Q: What does HSE06 give for the vacancy–F complex (V_Ge–F_O) in rutile germanium(IV) oxide (charge -2, spin 1/2, about Cs symmetry, nucleus: Ge with 6 O at 1.86 to 1.91 Å, 1.91 Å from the atom with the most spin) (remark: the isotropic part lacks core polarization)?
A: The isotropic component of the germanium-73 hyperfine tensor is 11.1 MHz and the uniaxial part (A∥ − A_iso)/2 of the Ge-73 hyperfine tensor is 0.28 MHz.

Q: What does DD-PBE0 on HSE06 geometries give for Ge on In's site next to N on O's site in bixbyite In2O3 (space group Ia-3) (charge +1, spin 1/2, on the In site with 6 O at a mean 2.18 Å, about C1 symmetry, nucleus: Ge with 5 O at 1.93 to 1.99 Å and 1 N at 1.96 Å, part of the defect, 1.96 Å from the atom with the most spin) (remark: this charge is never the stable one; the isotropic part lacks core polarization)?
A: The isotropic component of the germanium-73 hyperfine tensor is 19.0 MHz and the uniaxial part (A∥ − A_iso)/2 of the Ge-73 hyperfine tensor is 0.36 MHz.

Q: What does HSE06 give for the O–vacancy complex (Oᵢ–V_Ge) in α-germanium (at the measured lattice, charge -1, spin 1/2, about Cs symmetry, nucleus: Ge with 3 Ge at 2.46 to 2.55 Å, with the most spin) (remark: probably depends on the cell's size; sensitive to the k-mesh; the isotropic part lacks core polarization)?
A: The isotropic component of the germanium-73 hyperfine tensor is -234 MHz and the uniaxial part (A∥ − A_iso)/2 of the Ge-73 hyperfine tensor is -8.04 MHz.

Q: What does DD-PBE0 on HSE06 geometries give for the vacancy–P complex (V_Si–P_Si) in zinc-blende SiGe (space group F4̄3m, cubic) (an ordered alloy, charge 0, spin 1/2, about C1 symmetry, nucleus: Ge with 3 Si at 2.40 to 2.41 Å, with the most spin) (remark: the ground state is unsure; the isotropic part lacks core polarization)?
A: The isotropic component of the germanium-73 hyperfine tensor is -158 MHz and the uniaxial part (A∥ − A_iso)/2 of the Ge-73 hyperfine tensor is -16.1 MHz.